1. pristine bixbyite-type In₂O₃(111) after adsorption of 6.8 H/nm², reaction 1/2 H2(g) → H(surface), periodic surface cell, 1.78 nm² in area: RPBE//r2SCAN+rVV10 (remark: not checked against measurements; a rebuilt layer, which a real surface needn't reach; electrons probably enter the slab's conduction band, so it's sensitive to the cell and method) mean ΔE_rxn from zero up to this coverage -0.30 eV, mean reaction energy between 4.5 nm⁻² and this coverage -0.42 eV
2. fluorinated anatase TiO2(101), with 5.2 terminal F and 5.2 bridging F per nm², after replacing 2.6 O per nm² by 2 F each, reaction O(surface) + 2 HF(g) → 2 F(surface) + H2O(g), 1.16 nm² cell: HSE06//r2SCAN+rVV10 (remark: not checked against measurements; a rebuilt layer, which a real surface needn't reach) mean ΔE_rxn from zero up to this coverage -0.63 eV, mean reaction energy between 1.7 nm⁻² and this coverage -0.63 eV
3. α-quartz SiO2(10-10) with 7.6 vicinal silanols per nm², after replacing 5.3 OH per nm² by F, reaction OH(surface) + 1/2 F2(g) → F(surface) + 1/2 O2(g) + 1/2 H2(g), periodic surface cell, 1.31 nm² in area: HSE06//r2SCAN+rVV10 (remark: not checked against measurements) mean ΔE_rxn from zero up to this coverage -0.51 eV
4. rearranged, initially bare monoclinic ZrO₂(001) surface in which 2.8 O atoms per nm² have each been replaced by 2 F, reaction O(surface) + F2(g) → 2 F(surface) + 1/2 O2(g), periodic surface cell, 1.07 nm² in area: HSE06//r2SCAN+rVV10 (remark: not checked against measurements) mean ΔE_rxn from zero up to this coverage -5.70 eV
5. Ru(101̄0) + 17.4 S/nm² (adsorbed on the bare surface), reaction S(g) → S(surface), periodic surface cell, 0.92 nm² in area: r2SCAN+rVV10 (remark: this method missed its lab check; a rebuilt layer, which a real surface needn't reach; r2SCAN+rVV10's magnetism here may be an artefact) mean ΔE_rxn from zero up to this coverage -4.49 eV
6. Ir(100) + 20.4 O/nm² (adsorbed on the bare surface), reaction 1/2 O2(g) → O(surface), periodic surface cell, 1.18 nm² in area: rev-vdW-DF2//r2SCAN+rVV10 (remark: r2SCAN+rVV10 missed its lab check; a rebuilt layer, which a real surface needn't reach; r2SCAN+rVV10's magnetism here may be an artefact; this coverage is unstable against its neighbours, or a lower structure was missed) mean ΔE_rxn from zero up to this coverage -1.34 eV, mean reaction energy between 13.6 nm⁻² and this coverage -0.57 eV
7. Rh(111) + 12.1 I/nm² (adsorbed on the bare surface), reaction 1/2 I2(g) → I(surface), periodic surface cell, 0.75 nm² in area: RPBE//r2SCAN+rVV10 (remark: r2SCAN+rVV10 missed its lab check; a rebuilt layer, which a real surface needn't reach; r2SCAN+rVV10's magnetism here may be an artefact) mean ΔE_rxn from zero up to this coverage -0.47 eV, mean reaction energy between 8.0 nm⁻² and this coverage 0.03 eV
8. α-Al₂O₃(11̄02) following HF adsorption on the bare surface to θ = 8.2 nm⁻², reaction HF(g) → HF(surface, split or whole), periodic surface cell, 1.22 nm² in area: r2SCAN+rVV10 (remark: not checked against measurements) mean ΔE_rxn from zero up to this coverage -2.24 eV, mean reaction energy between 6.6 nm⁻² and this coverage -2.23 eV
9. initially bare Si(111), with adatoms and rest atoms (2×2), after adsorbing 15.6 F per nm², reaction F(g) → F(surface), 1.53 nm² cell: r2SCAN+rVV10 (remark: this method missed its lab check on metals; a rebuilt layer, which a real surface needn't reach) mean ΔE_rxn from zero up to this coverage -5.32 eV
10. Br-adsorbed InP(110) (θ = 2.7 Br/nm², initially adsorbate-free surface), reaction 1/2 Br2(g) → Br(surface), periodic surface cell, 1.47 nm² in area: (RPA+rSE)@PBEsol//r2SCAN+rVV10 (remark: r2SCAN+rVV10 missed its lab check on metals; a rebuilt layer, which a real surface needn't reach) mean ΔE_rxn from zero up to this coverage -1.74 eV
11. initially bare Si₀.₅Ge₀.₅(100)-p(2×2) with buckled dimers after adsorption of 3.3 Cl per nm², reaction 1/2 Cl2(g) → Cl(surface), periodic surface cell, 1.23 nm² in area: rev-vdW-DF2//r2SCAN+rVV10 (remark: r2SCAN+rVV10 missed its lab check on metals; one random arrangement of the alloy) mean ΔE_rxn from zero up to this coverage -2.38 eV, mean reaction energy between 1.6 nm⁻² and this coverage -2.44 eV
12. initially bare Au(100), after adsorbing 17.8 F per nm², reaction 1/2 F2(g) → F(surface), 1.34 nm² cell: r2SCAN+rVV10 (remark: this method missed its lab check; a rebuilt layer, which a real surface needn't reach) mean ΔE_rxn from zero up to this coverage -1.85 eV, mean reaction energy between 11.9 nm⁻² and this coverage -1.70 eV